HSE06 ΔSCF on r2SCAN geometries run on amorphous In-Ga-Zn oxide (In:Ga:Zn = 3:1:1), Ga atom (with a share of the trapped electrons; neighbours O at 1.92, 1.94 and 2.04 Å; nearest metal In at 2.76 Å; 1.43 Å from the defect) at an O vacancy holding one H (charge -1; as H on metal; the missing O was bonded to 3 In and 1 Ga; nearest metals Ga at 1.4 Å, In at 2.0 Å, In at 2.5 Å, In at 3.6 Å and Ga at 3.9 Å) (remark: not checked against measurements; a learned potential made the glass; metals trap two of the electrons, and in HSE06 such forms are almost never as stable as charge +1; without the cell's charged background, about 0.2 eV higher per unit of positive charge) finished: Ga 2p core-level shift (CLS) from the mean Ga binding energy in the pristine film = -0.06 eV
r2SCAN ΔSCF run on a-InGaO (In:Ga = 1:5), Ga atom (with a share of the trapped electrons; neighbours O at 1.81, 1.88 and 1.89 Å; nearest metal In at 2.58 Å; 2.74 Å from the defect) at interstitial H (charge -1; as a hydroxyl; nearest metals Ga at 2.6 Å, Ga at 2.6 Å, Ga at 2.7 Å, Ga at 2.8 Å and Ga at 2.8 Å) (remark: not checked against measurements; a learned potential made the glass; metals trap two of the electrons, and in HSE06 such forms are almost never as stable as charge +1; includes a lasting rearrangement of the glass; without the cell's charged background, about 0.2 eV higher per unit of positive charge) finished: Ga 2p core-level shift (CLS) from the mean Ga binding energy in the pristine film = -0.54 eV
HSE06 ΔSCF run on amorphous Al2O3 on amorphous InGaZn4O7, Ga atom (bonded to 4 O at 1.81 to 1.89 Å; 3.0 Å into the amorphous InGaZn4O7 from the interface) in a stack (remark: atoms' shifts narrowly missed their lab check; one small model of the interface) finished: gallium 2p binding energy minus its average over the interior of the amorphous InGaZn4O7 layer = -0.33 eV
r2SCAN ΔSCF run on amorphous InGaZnO4 of low density (4.75 g/cm³), Ga atom (neighbours O at 1.82, 1.83 and 1.85 Å; H at 1.62 Å; nearest metal Zn at 3.16 Å; 1.62 Å from the defect) at an O vacancy holding one H (charge -1; as H on metal; the missing O was bonded to 2 In and 1 Ga; nearest metals Ga at 1.7 Å, In at 1.9 Å, Ga at 3.3 Å, Zn at 3.6 Å and In at 3.7 Å) (remark: not checked against measurements; a learned potential made the glass; it may ionize in a larger cell; metals trap two of the electrons, and in HSE06 such forms are almost never as stable as charge +1; without the cell's charged background, about 0.2 eV higher per unit of positive charge) finished: Ga 2p core-level shift (CLS) from the mean Ga binding energy in the pristine film = -0.32 eV
r2SCAN ΔSCF run on a-InGaO (In:Ga = 3:1), Ga atom (with a share of the trapped electrons; neighbours O at 1.83, 1.91 and 1.93 Å; nearest metal In at 2.75 Å; 2.83 Å from the defect) at interstitial H (charge -1; as a hydroxyl; nearest metals In at 2.6 Å, Ga at 2.8 Å, Ga at 2.8 Å, In at 2.9 Å and Ga at 3.0 Å) (remark: not checked against measurements; a learned potential made the glass; it may ionize in a larger cell; metals trap two of the electrons, and in HSE06 such forms are almost never as stable as charge +1; without the cell's charged background, about 0.2 eV higher per unit of positive charge) finished: Ga 2p core-level shift (CLS) from the mean Ga binding energy in the pristine film = -0.60 eV
PBEsol ΔSCF on r2SCAN geometries run on CuAu-I ordered In0.5Ga0.5As, (V(As)–H(i)) defect complex, In and Ga in alternate (001) planes (the real alloy is mostly random), charge 0, atom: Ga with 1 H at 1.57 Å and 3 As at 2.46 Å, 1.6 Å from the defect (remark: such values missed their lab check, which had only other elements; one k-point can split like atoms by about 0.3 eV) finished: Ga 2p core-level binding energy shift from the defect-free crystal = -0.37 eV
r2SCAN ΔSCF on HSE06 geometries run on Al2O3 on (0001)-oriented Al0.25Ga0.75N, Ga atom (bonded to 3 N at 1.98 to 2.11 Å and 1 Ga at 2.68 Å; 1.8 Å from the defect's centre; 5.9 Å into the Al0.25Ga0.75N from the interface at the Ga face (0001) of Al0.25Ga0.75N) at an N vacancy (charge -1; 6.1 Å into the Al0.25Ga0.75N from the interface at the N face (000-1) of Al0.25Ga0.75N) in a stack (remark: atoms' shifts narrowly missed their lab check; one small model of the interface; the glass has partly ordered) finished: Ga 2p XPS chemical shift relative to the average binding energy inside defect-free Al0.25Ga0.75N = -0.86 eV
PBEsol ΔSCF on r2SCAN geometries run on GaN, (As(N)–P(N)) defect complex, charge 0, atom: Ga with 2 N at 1.91 Å, 1 P at 2.20 Å and 1 As at 2.25 Å, 2.2 Å from the defect (remark: such values missed their lab check, which had only other elements) finished: Ga 2p core-level binding energy shift from the defect-free crystal = -0.28 eV
LAK ΔSCF on r2SCAN geometries run on amorphous In-Ga-Zn-O (In:Ga:Zn = 1:2:1), Ga atom (neighbours O at 1.83, 1.87 and 1.91 Å; H at 1.53 Å; nearest metal Ga at 3.13 Å; 1.53 Å from the defect) at an O vacancy holding one H (charge -1; as H on metal; the missing O was bonded to 1 In, 2 Ga and 1 Zn; nearest metals Ga at 1.6 Å, In at 1.8 Å, Ga at 2.1 Å, Zn at 2.6 Å and Zn at 3.6 Å) (remark: not checked against measurements; a learned potential made the glass; metals trap two of the electrons, and in HSE06 such forms are almost never as stable as charge +1; without the cell's charged background, about 0.2 eV higher per unit of positive charge) finished: Ga 2p core-level shift (CLS) from the mean Ga binding energy in the pristine film = -0.62 eV
r2SCAN ΔSCF run on a-GaZnO (Ga:Zn = 2:1), metal with a share of the trapped electrons at an O vacancy holding one H (charge -1; with two electrons trapped on metals) (remark: not checked against measurements; a learned potential made the glass; without the cell's charged background, about 0.2 eV higher per unit of positive charge; some sites include a lasting rearrangement of the glass; most sites are probably less stable than at charge +1) finished: Ga 2p binding energy minus its mean value in the defect-free film (averaged over 11 Ga sites) = -0.48 eV, minimum Ga 2p core-level shift (CLS) across 11 Ga sites, referenced to the mean Ga binding energy in the defect-free film = -0.87 eV, Ga 2p binding energy minus its mean over Ga atoms in the defect-free film, highest of 11 sites where the atom in question is Ga = -0.20 eV
r2SCAN ΔSCF run on GaAs, H(i), charge -1, atom: Ga with 1 H at 1.66 Å and 4 As at 2.44 to 2.91 Å, 1.7 Å from the defect (remark: such values missed their lab check, which had only other elements; one k-point can split like atoms by about 0.3 eV) finished: Ga 2p core-level binding energy shift from the defect-free crystal = -0.74 eV, initial-state contribution to the Ga 2p core-level shift relative to the perfect crystal = -0.73 eV, screening contribution to the Ga 2p binding-energy shift with respect to the pristine crystal = -0.01 eV
LAK ΔSCF on r2SCAN geometries run on amorphous Ga2O3, Ga atom (neighbours O at 1.86, 1.92 and 1.94 Å; H at 1.54 Å; nearest metal Ga at 3.16 Å; 1.54 Å from the defect) at an O vacancy holding one H (charge +1; as H on metal; the missing O was bonded to 3 Ga; nearest metals Ga at 1.7 Å, Ga at 2.5 Å, Ga at 2.6 Å, Ga at 3.6 Å and Ga at 3.6 Å) (remark: not checked against measurements; a learned potential made the glass; includes a lasting rearrangement of the glass; without the cell's charged background, about 0.2 eV higher per unit of positive charge) finished: Ga 2p core-level shift (CLS) from the mean Ga binding energy in the pristine film = 0.09 eV
r2SCAN ΔSCF run on amorphous In-Ga-Zn-O (In:Ga:Zn = 4:2:3), Ga atom (neighbours O at 1.84, 1.86 and 1.89 Å; H at 1.52 Å; nearest metal In at 3.05 Å; 1.52 Å from the defect) at an O vacancy holding one H (charge -1; as H on metal; the missing O was bonded to 2 In and 2 Ga; nearest metals In at 1.5 Å, Zn at 1.7 Å, In at 2.3 Å, Ga at 2.8 Å and Ga at 3.7 Å) (remark: not checked against measurements; a learned potential made the glass; metals trap two of the electrons, and in HSE06 such forms are almost never as stable as charge +1; without the cell's charged background, about 0.2 eV higher per unit of positive charge) finished: Ga 2p core-level shift (CLS) from the mean Ga binding energy in the pristine film = -0.08 eV
HSE06 ΔSCF on r2SCAN geometries run on amorphous In-Ga-Zn-O (In:Ga:Zn = 2:1:1), Ga atom (with a share of the trapped electrons; neighbours O at 1.85, 1.94 and 2.01 Å; nearest metal Ga at 2.64 Å; 1.59 Å from the defect) at an O vacancy (charge 0; the missing O was bonded to 1 In and 2 Ga; nearest metals Ga at 1.6 Å, Ga at 1.6 Å, In at 2.1 Å, Zn at 3.2 Å and In at 3.2 Å) (remark: not checked against measurements; a learned potential made the glass) finished: Ga 2p core-level shift (CLS) from the mean Ga binding energy in the pristine film = -0.23 eV
LAK ΔSCF on r2SCAN geometries run on amorphous In-Ga-Zn-O (In:Ga:Zn = 1:3:6), Ga atom (neighbours O at 1.84, 1.88 and 1.93 Å; H at 1.56 Å; nearest metal Zn at 3.02 Å; 1.56 Å from the defect) at an O vacancy holding one H (charge -1; as H on metal; the missing O was bonded to 2 Ga and 2 Zn; nearest metals Ga at 1.8 Å, Ga at 2.2 Å, Zn at 2.4 Å, Zn at 2.6 Å and Zn at 2.9 Å) (remark: not checked against measurements; a learned potential made the glass; metals trap two of the electrons, and in HSE06 such forms are almost never as stable as charge +1; without the cell's charged background, about 0.2 eV higher per unit of positive charge) finished: Ga 2p core-level shift (CLS) from the mean Ga binding energy in the pristine film = 0.21 eV
r2SCAN ΔSCF run on a-InGaO (In:Ga = 1:1), Ga atom (neighbours O at 1.82, 1.86 and 1.96 Å; H at 1.61 Å; nearest metal Ga at 2.86 Å; 1.61 Å from the defect) at interstitial H (charge -1; as H on metal; nearest metals Ga at 1.6 Å, Ga at 2.0 Å, Ga at 2.8 Å, In at 3.2 Å and In at 3.2 Å) (remark: not checked against measurements; a learned potential made the glass; usually not the lowest form at this charge; without the cell's charged background, about 0.2 eV higher per unit of positive charge) finished: Ga 2p core-level shift (CLS) from the mean Ga binding energy in the pristine film = -0.22 eV
r2SCAN ΔSCF run on amorphous In-Ga-Zn-O (In:Ga:Zn = 1:3:2), Ga atom (neighbours O at 1.83, 1.93, 1.95 and 2.01 Å; H at 1.81 Å; nearest metal Zn at 2.89 Å; 1.81 Å from the defect) at an O vacancy holding two H (charge +2; as one H on metal and a hydroxyl; the missing O was bonded to 2 In and 1 Ga; nearest metals Ga at 1.9 Å, In at 2.1 Å, In at 2.2 Å, Ga at 3.2 Å and Ga at 3.2 Å) (remark: not checked against measurements; a learned potential made the glass; without the cell's charged background, about 0.2 eV higher per unit of positive charge) finished: Ga 2p core-level shift (CLS) from the mean Ga binding energy in the pristine film = 0.83 eV
r2SCAN ΔSCF on HSE06 geometries run on a-SiO2/β-Ga2O3(-201), Ga atom (bonded to 5 O at 1.82 to 2.16 Å; 0.4 Å into the β-Ga2O3 from the interface) in a stack (remark: atoms' shifts narrowly missed their lab check; one small model of the interface) finished: Ga 2p XPS chemical shift from the mean line in the interior of the β-Ga2O3 layer = -0.48 eV
r2SCAN ΔSCF run on amorphous In-Ga-Zn-O (In:Ga:Zn = 1:1:4), Ga atom (with a share of the trapped electrons; neighbours O at 1.88, 1.90 and 1.92 Å; nearest metal In at 2.58 Å; 1.55 Å from the defect) at an O vacancy holding one H (charge -1; as H on metal; the missing O was bonded to 1 In and 3 Zn; nearest metals Ga at 1.5 Å, In at 1.8 Å, Zn at 2.5 Å, Zn at 2.6 Å and Zn at 3.3 Å) (remark: not checked against measurements; a learned potential made the glass; metals trap two of the electrons, and in HSE06 such forms are almost never as stable as charge +1; without the cell's charged background, about 0.2 eV higher per unit of positive charge) finished: Ga 2p core-level shift (CLS) from the mean Ga binding energy in the pristine film = -0.28 eV
r2SCAN ΔSCF run on alpha-quartz SiO2 (space group P3221), (C(Si)–Ga(Si)) defect complex, charge -1, atom: Ga with 4 O at 1.81 to 1.85 Å, part of the defect (remark: such values missed their lab check, which had only other elements) finished: Ga 2p XPS chemical shift vs. Ga on the Si site (q = -1) = 0.33 eV, Ga 2p BE shift due to initial-state effects, relative to the Ga-on-Si defect at q = -1 = 0.35 eV, core-hole screening contribution to the Ga 2p binding-energy shift with respect to substitutional Ga_Si with charge -1 = -0.02 eV
HSE06 ΔSCF on r2SCAN geometries run on amorphous In-Ga-Zn-O (In:Ga:Zn = 2:3:1), Ga atom (neighbours O at 1.87, 1.90, 1.93 and 1.97 Å; H at 1.69 Å; nearest metal Ga at 2.91 Å; 1.69 Å from the defect) at an O vacancy holding one H (charge +1; as H on metal; the missing O was bonded to 1 In and 2 Ga; nearest metals Ga at 2.0 Å, In at 2.0 Å, Ga at 2.4 Å, Ga at 3.5 Å and Zn at 3.5 Å) (remark: not checked against measurements; a learned potential made the glass; without the cell's charged background, about 0.2 eV higher per unit of positive charge) finished: Ga 2p core-level shift (CLS) from the mean Ga binding energy in the pristine film = -0.22 eV
r2SCAN ΔSCF run on amorphous In-Ga-Zn-O (In:Ga:Zn = 2:2:1), Ga atom (neighbours O at 1.83, 1.86, 1.86 and 1.86 Å; nearest metal Zn at 2.87 Å; 2.44 Å from the defect) at interstitial H (charge +1; as a hydroxyl; nearest metals Ga at 2.4 Å, In at 2.5 Å, Zn at 2.8 Å, Ga at 2.9 Å and In at 3.4 Å) (remark: not checked against measurements; a learned potential made the glass; without the cell's charged background, about 0.2 eV higher per unit of positive charge) finished: Ga 2p core-level shift (CLS) from the mean Ga binding energy in the pristine film = 0.72 eV
LAK ΔSCF on r2SCAN geometries run on amorphous In-Ga oxide (In:Ga = 1:2), Ga atom (neighbours O at 1.81, 1.84, 1.93 and 2.14 Å; H at 1.72 Å; nearest metal Ga at 2.78 Å; 1.72 Å from the defect) at an O vacancy holding one H (charge +1; as H on metal; the missing O was bonded to 4 Ga; nearest metals Ga at 1.8 Å, Ga at 2.0 Å, Ga at 2.2 Å, Ga at 2.2 Å and Ga at 3.3 Å) (remark: not checked against measurements; a learned potential made the glass; without the cell's charged background, about 0.2 eV higher per unit of positive charge) finished: Ga 2p core-level shift (CLS) from the mean Ga binding energy in the pristine film = -0.02 eV
LAK ΔSCF on r2SCAN geometries run on amorphous In-Ga-Zn oxide (In:Ga:Zn = 2:1:2), Ga atom (with a share of the trapped electrons; neighbours O at 1.90, 1.91 and 1.92 Å; nearest metal Ga at 2.57 Å; 1.36 Å from the defect) at an O vacancy (charge 0; the missing O was bonded to 2 Ga and 1 Zn; nearest metals Ga at 1.4 Å, Ga at 1.7 Å, Zn at 2.0 Å, Zn at 3.0 Å and In at 3.2 Å) (remark: not checked against measurements; a learned potential made the glass) finished: Ga 2p core-level shift (CLS) from the mean Ga binding energy in the pristine film = -0.04 eV